amorphous SiO2 with a surface OH density of 4.1 nm⁻², band of the Si-O stretch of OH bonded to Si (the 2nd highest in wavenumber of 3 such; 2 modes per cell) at the reacting site before the step O-H* + O-SiMe2(NMe2)* → (O)2SiMe2* + HNMe2 (earlier: SiMe2(NMe2)2 binds at O-H and loses NMe2 as HNMe2), simulation cell of 1.5 nm² by PBEsol (remark: one small patch, and a learned potential made the glass) => average bond length for the stretching mode 1.606 Å
NH2/NH-terminated β-Si3N4(0001) (6.0 NH2 nm⁻², 6.0 NH nm⁻²), band of the Si-N stretch of NH bonded to Hf and Si (one mode per cell) at the reacting site after the step N-H* + Hf(NMe2)4 → N-Hf(NMe2)3* + HNMe2, simulation cell of 1.5 nm² by PBEsol (remark: the product may have lower forms) => average bond length for the stretching mode 1.711 Å
bare Si(100), with buckled dimers (p(2×2)), band of the Si-Cl stretch of Cl bonded to Si (one mode per cell) at the reacting site before the step HfCl3* → HfCl2* + Cl* (earlier: HfCl4 dissociates at its bond to Cl), 1.2 nm² cell by PBEsol => average bond length for the stretching mode 2.078 Å
bare monoclinic HfO2(-111), band of the symmetric C-H stretch of CH3 bonded to N (the lower in wavenumber of 2 such; 2 modes per cell) at the reacting site after the step SiMe2(NMe2)2 → SiMe2(NMe2)* + NMe2*, 1.3 nm² cell by PBEsol (remark: the product may have lower forms) => average bond length for the stretching mode 1.115 Å